Calculated properties

We ran DFT (PBEsol) on Zn_Pt at the 1/2⟨110⟩ edge dislocation in Pt (space group Fm-3m, #225) (Burgers vector b = 1/2⟨110⟩, ξ = ⟨112⟩, glide on (111), linear defect density of 1 per 9.6 Å) and found that its shortest interatomic distance to Zn in the bulk crystal is 2.74 Å and its Löwdin partial charge of Zn in bulk material is 1.01 e.

When Al(iPr-amd)(CH3)2 adsorbed on Co(0001) (iPr-amd: N,N'-diisopropylacetamidinate) is calculated with r²SCAN+rVV10//rev-vdW-DF2 (remark: the same calculation in rev-vdW-DF2 missed its lab check on binding energies; some starts fell apart, so it may be short-lived), the harmonic-oscillator adsorption free energy at 10 Pa, 200 °C is 0.12 eV, the harmonic-oscillator adsorption free energy at 10 Pa, 300 °C is 0.42 eV and the harmonic-oscillator adsorption free energy at 10 Pa, 400 °C is 0.71 eV.